First-principles data

α-quartz SiO2(0001) with 9.7 geminal silanols per nm², etch step (*O)2SiF2 + NH3(g) → (*O)SiF2(NH2) + *OH (NH3 breaking the Si-O back bond), 1.44 nm² cell | r²SCAN+rVV10 | Si-N distance at the transition state (a bond that the reaction forms) 1.79 Å | O-H distance at the transition state (a bond that the reaction forms) 1.84 Å | nitrogen–hydrogen separation in the transition state for the bond that breaks 1.03 Å | silicon–oxygen separation in the transition state for the bond that breaks 2.72 Å
bare AlN film surface, (10-10) orientation, reaction SiMe3(NMe2) → SiMe3* + NMe2* (dissociative adsorption), in-plane supercell area 0.93 nm² | r²SCAN+rVV10 | TS distance between the Si and N atoms that become bonded 2.41 Å | TS distance between the N and Al atoms that become bonded 1.95 Å | transition-state interatomic distance of the Si–N bond broken in the reaction 1.95 Å | lower bound on the imaginary frequency of the transition state 107 cm-1
bare C54-TiSi2(001), reaction SiMe2(NMe2)2 → SiMe2(NMe2)* + NMe2* (with further changes of bonds; SiMe2(NMe2)2 = bis(dimethylamino)dimethylsilane), 1.57 nm² cell | r²SCAN+rVV10 (remark: other bonds change too; the slab has a lower form) | Si–N separation at the saddle point for the bond that breaks 2.02 Å | lower bound on the imaginary frequency of the transition state 44 cm-1 | zero-point energy correction to the transition-state energy relative to the separated reactants 0.07 eV
Ru(0001), with a quarter layer of O in hcp hollows (2×2), reaction SiMe3(NMe2) → SiMe3* + NMe2* (dissociative adsorption), 1.01 nm² cell | r²SCAN+rVV10 | transition-state interatomic distance of the Si–N bond broken in the reaction 2.28 Å | lower bound on the imaginary frequency of the transition state 66 cm-1
bare GaN(10-10), reaction SiMe3(NMe2) → SiMe3* + NMe2* (dissociative adsorption), 0.99 nm² cell | r²SCAN+rVV10 | TS distance between the Si and N atoms that become bonded 2.28 Å | TS distance between the N and Ga atoms that become bonded 1.98 Å | transition-state interatomic distance of the Si–N bond broken in the reaction 1.99 Å | lower bound on the imaginary frequency of the transition state 88 cm-1
bare Mo(110) surface, reaction SiH3(NiPr2) → SiH3* + NiPr2* (SiH3(NiPr2) = (diisopropylamino)silane), in-plane cell area 1.12 nm² | r²SCAN+rVV10 | Si–N separation at the saddle point for the bond that breaks 2.53 Å | lower bound on the imaginary frequency of the transition state 146 cm-1
H-terminated Si(110) (one H per top-layer Si atom), reaction Si-H* + SiMe3(NMe2) → Si-NMe2* + SiHMe3 (SiMe3(NMe2) = (dimethylamino)trimethylsilane), in-plane cell area 1.25 nm² | r²SCAN+rVV10 | Si–N separation at the saddle point for the bond that forms 1.91 Å | Si–H separation at the saddle point for the bond that forms 1.67 Å | Si–H separation at the saddle point for the bond that breaks 1.99 Å | lower bound on the imaginary frequency of the transition state 185 cm-1